DFT results

Calculations on rutile TiO2 with 1 Ti replaced by Y and 1 interstitial hydrogen in a supercell of 16 formula units (energetically most favorable arrangement found, stress-free (P1), referred to the ideal rutile cell with a ≤ b) with DFT (PBEsol) (remark: not checked against measurements; the rutile cell can't hold a distortion that may lower it) yield a cell parameter a of 4.592 Å, a lattice constant b of 4.669 Å, a c lattice parameter of 2.982 Å, a formula-unit volume of 31.96 Å³ and a maximum deviation from 90° of the angles between lattice vectors of 1.0 deg.
Calculations on layered hexagonal (held flat) GaN with Y on 16.7% of the cation sites (clamped to the wurtzite phase's (0001) plane at 0% biaxial strain, one quasi-random Ga40Y8N48 cell) with r²SCAN+rVV10 (remark: not checked against measurements) yield a unit-cell parameter a of 3.284 Å and a c-axis lattice constant of 5.136 Å.